According to r²SCAN, the Ca-Pa-Ir compound Ca2PaIr2 in C2/c has an average volume per atom of 25.1 Å3/atom.
At the r²SCAN level, the thallium chromium protactinium sulfide Tl3Cr2PaS6 in C2/m shows an average volume per atom of 23.5 Å3/atom.